When B1 ThC is calculated with B3LYP, the lattice parameter a is 5.419 Å. In experiments on ThC (Fm-3m), a = 5.34 Å (fcc).
We ran vdW-DF3-opt2 on HoAu2 (space group I4/mmm) and found that its lattice parameter a is 3.689 Å and its c lattice constant is 8.953 Å. Experimentally, HoAu2 (I4/mmm) has a = 3.676, c = 8.934 Å (CaC2 type).